Computed values

Crystal, Symmetry, Case, Method, Result
tetragonal RuCoNiAl3, P4mm, "+2% biaxial strain in (110), no Poisson relaxation", DFT-HSE06, mean density of states in a window of roughly ±0.2 eV centred on EF 0.200 states/eV per atom; ΔE vs. the undeformed cell 13.64 meV per atom; average in-plane stress (tensile positive) 8.563 GPa
MgLa2, Cmcm, +1% biaxial strain in the (001) plane, r2SCAN+D3(BJ), mean density of states in a window of roughly ±0.2 eV centred on EF 1.109 states/eV per atom
hexagonal zirconium dialuminide, P6/mmm, uniaxial strain ∥ [1-100]: -3%, WC, mean density of states in a window of roughly ±0.2 eV centred on EF 0.379 states/eV per atom; mean Fermi speed 6.359 10⁵ m/s
orthorhombic HfMo3C4, Cmmm, -, r2SCAN-L, mean density of states in a window of roughly ±0.2 eV centred on EF 0.565 states/eV per atom
tetragonal LiRh2NiC, P4/mmm, -, DFT-r2SCAN, mean density of states in a window of roughly ±0.2 eV centred on EF 0.808 states/eV per atom
V4InZnC2, P-6m2, -, DFT-HSE06, mean density of states in a window of roughly ±0.2 eV centred on EF 0.320 states/eV per atom
hexagonal ZrPd2Mg, P6_3/mmc, -, DFT (LDA), mean density of states in a window of roughly ±0.2 eV centred on EF 0.638 states/eV per atom
Ti2RhPtZn2, P-6m2, -, DFT-HSE06, mean density of states in a window of roughly ±0.2 eV centred on EF 0.608 states/eV per atom; GH 43.29 GPa; Hill-averaged Young's modulus 119.8 GPa; single-crystal elastic constant C11 267.2 GPa; single-crystal elastic constant C12 171.4 GPa; single-crystal elastic constant C13 93.40 GPa
MgZrRu4, F-43m, on the lattice of MgZrFe4, DFT-r2SCAN, mean density of states in a window of roughly ±0.2 eV centred on EF 0.893 states/eV per atom
Zn2LaS3, P-3m1, -, WC, mean density of states in a window of roughly ±0.2 eV centred on EF 0.341 states/eV per atom
tetragonal copper monoxide, P4_2/mmc, uniaxial strain ∥ [100]: -0.8%, rSCAN, mean density of states in a window of roughly ±0.2 eV centred on EF 0.553 states/eV per atom; mean Fermi speed 2.966 10⁵ m/s
monoclinic Ta2SiGe3, Cm, -, DFT (LDA), mean density of states in a window of roughly ±0.2 eV centred on EF 0.279 states/eV per atom
tetragonal LaZnN, P4_2/mmc, -, optB88-vdW, mean density of states in a window of roughly ±0.2 eV centred on EF 0.579 states/eV per atom
Y3Zn2Ga, P-3m1, -, DFT-PBEsol, mean density of states in a window of roughly ±0.2 eV centred on EF 0.918 states/eV per atom; GH 39.12 GPa; Hill-averaged Young's modulus 98.83 GPa; single-crystal elastic constant C11 133.0 GPa; single-crystal elastic constant C12 43.86 GPa; single-crystal elastic constant C13 32.81 GPa
CrC, Fm-3m, -1.6% biaxial strain in the (110) plane, revTPSS, mean density of states in a window of roughly ±0.2 eV centred on EF 0.814 states/eV per atom; mean Fermi speed 2.568 10⁵ m/s; spin polarization near the Fermi level 57.83 %; maximum atom-resolved spin moment 1.735 Bohr magnetons
Hf3SSe4Te, P3m1, +0.5% uniaxial strain along [11-20], HSE06+D3(BJ), "mean density of states in a window of roughly ±0.2 eV centred on EF 0.114 states/eV per atom; ΔE vs. the undeformed cell 0.221 meV per atom; σ (uniaxial, tension positive) 0.586 GPa"
tetragonal Nb2Pt, I4/mcm, -1.6% (001) biaxial strain, DFT (LDA), mean density of states in a window of roughly ±0.2 eV centred on EF 0.999 states/eV per atom
Hf2WB2, P4/mbm, -, vdW-DF-cx, mean density of states in a window of roughly ±0.2 eV centred on EF 0.445 states/eV per atom
LaPdSn, P-62m, +3% uniaxial strain along [11-20], WC, mean density of states in a window of roughly ±0.2 eV centred on EF 0.299 states/eV per atom
monoclinic AuInTe4, C2/m, -1.5% (001) biaxial strain, DFT-HSE06, mean density of states in a window of roughly ±0.2 eV centred on EF 0.098 states/eV per atom; ΔE vs. the undeformed cell 2.320 meV per atom; average in-plane stress (tensile positive) -0.792 GPa
cubic metallic silver, Fm-3m, +3% (111) biaxial strain, HSEsol, mean density of states in a window of roughly ±0.2 eV centred on EF 0.235 states/eV per atom; mean Fermi speed 16.23 10⁵ m/s
BeCdGe2Bi4, I-4, -, DFT-PBEsol, mean density of states in a window of roughly ±0.2 eV centred on EF 0.136 states/eV per atom
1T-tantalum(IV) telluride, P-3m1, -, rev-vdW-DF2, mean density of states in a window of roughly ±0.2 eV centred on EF 0.643 states/eV per atom; mean Fermi speed 4.610 10⁵ m/s
trigonal Zr3S5Te, P3m1, "[11-20] axis strained by +3%, remaining dimensions unchanged", rVV10, "mean density of states in a window of roughly ±0.2 eV centred on EF 0.247 states/eV per atom; ΔE vs. the undeformed cell 7.173 meV per atom; σ (uniaxial, tension positive) 3.177 GPa"